DFT results

r²SCAN gives lithium interstitial at the Lomer edge dislocation in silicon (Si) (Fd-3m, No. 227) (Burgers vector 1/2⟨110⟩, line along ⟨110⟩, glide plane (001), core structure: 5/7 ring, one defect per 15.4 Å of line) (remark: the crystal between the cell's cores is strongly sheared) a nearest-neighbor distance of Li at the dislocation core, charge state +1 of 2.76 Å, a q_Löwdin(Li) at the dislocation core, defect charge q = +1 of 0.75 e, a distance of the lowest-energy site from the dislocation core centre, charge state +1 of 1.2 Å and a ΔV/V (Voronoi) of its most favorable site in the clean core (q = +1) of 9.2 %.